DFT results

Task: estimate the PET-OMat-S (machine-learned potential) result for orthorhombic gallium monoxide (GaO) (space group Immm) (+1.5% biaxial strain in the (001) plane).
Answer: elastic strain energy 4.306 meV/atom and direction-averaged in-plane stress σip (positive for tension) 3.189 GPa

Task: estimate the r2SCAN result for YLuV2O8 (space group I-4) (on the lattice of LuInV2O8) (remark: without LO-TO splitting).
Answer: highest Γ-point phonon frequency 867 cm^-1

Q: What does HISS+SOC give for trigonal ScHf2N3 (space group P-3m1)?
A: The cell volume per atom is 11 Å^3/atom.

Task: estimate the r2SCAN+rVV10 result for Pb2FeO2F2 (space group I4/mmm).
Answer: mean density of states in a window of roughly ±0.2 eV centred on EF 0.103 states/eV per atom, spin polarization ratio near the Fermi energy -52.69 % and largest local spin magnetic moment μ_spin 3.453 μB

Task: estimate the HSE06 result for monoclinic Mg2CdZnSe4 (space group Cm) (+1.6% biaxial strain in the (001) plane).
Answer: theoretical Eg 2.5 eV

Q: What does PBEsol give for hexagonal NbPtGe (space group P63mc)?
A: The elastic stiffness c33 is 199.9 GPa, the elastic stiffness c44 is 60.81 GPa, the unscreened plasma energy averaged over polarisation directions is 3.256 eV, the ωp (basal plane) is 3.243 eV, the Drude ħω_p (c-axis component) is 3.284 eV and the ρ0λ averaged over transport directions is 13.88 10⁻¹⁶ Ω m².

Q: What does r2SCAN give for cubic LiHfIrGe (space group F-43m) (+1.5% shear strain between [001] and [110])?
A: The min. optical phonon freq. at Γ (imag. as negative) is 156.8 cm^-1, the orientationally averaged electronic relative permittivity εr,∞ is 15.50 and the isotropically averaged refractive index n(λ → ∞) is 3.937.

Q: What does HSEsol give for TiN (space group R3m) (remark: doubtful: it includes the strain energy of another functional's geometry)?
A: The energy relative to the rock-salt phase is 84.09 meV/atom.